Computed values

## gallium selenide in Pnnm
r2SCAN+D4 results
static relative permittivity: 11
observed: GaSe (phase not stated): static permittivity = 10.6 (in the basal plane)

## GaAl<sub>5</sub>PAs<sub>5</sub> in P3m1, +1.2% biaxial strain in the (0001) plane
r2SCAN results
static relative permittivity: 11

## AgAlO2 in Pna21, +1.2% shear strain between [001] and [010]
PBEsol results
remark: doubtful
static relative permittivity: 10

## Rb<sub>2</sub>MgGeTe<sub>4</sub> in I-42m, -0.8% biaxial strain in the (100) plane
PBEsol results
remark: doubtful
static relative permittivity: 10

## monoclinic aluminum niobate, +1.5% uniaxial strain along [010]
r2SCAN results
static relative permittivity: 13
observed: unstrained AlNbO4 (C2/m): static permittivity = 12 (ceramic, microwave frequency)

## Li<sub>9</sub>Bi<sub>2</sub>Sb in Immm
PBEsol results
remark: doubtful
static relative permittivity: 23

## KRb₃BeP₂ (potassium rubidium beryllium phosphide) in R3m, no. 160
r2SCAN+D3(BJ)-ATM results
static relative permittivity: 8

## calcium tellurate in P2/c
r2SCAN results
static relative permittivity: 10

## NaLi2SbBr6 in R-3, on the lattice of NaLi2AsBr6
r2SCAN results
static relative permittivity: 11

## CsRbHBr in R3m
r2SCAN+D3(BJ)-ATM results
static relative permittivity: 6

## red lead in Pbam, -0.75% biaxial strain in the (100) plane
r2SCAN results
static relative permittivity: 22
observed: unstrained Pb3O4 (P42/mbc): static permittivity = 17.8 (at 400 MHz)

## BaLu<sub>2</sub>S<sub>4</sub> in Fd-3m
r2SCAN results
static relative permittivity: 13

## BeZn3Te4 in P-4m2, +2.4% biaxial strain in the (100) plane
PBEsol results
static relative permittivity: 11

## Sr2YBiO6 in C2/m
PBEsol results
static relative permittivity: 28

## Li<sub>2</sub>MgZnN<sub>2</sub> in R3m, +3% shear strain between [11-20] and [1-100]
PBEsol results
static relative permittivity: 13

## BaBiO<sub>2</sub>I in I4mm, +2.25% shear strain between [100] and [001]
PBEsol results
static relative permittivity: 24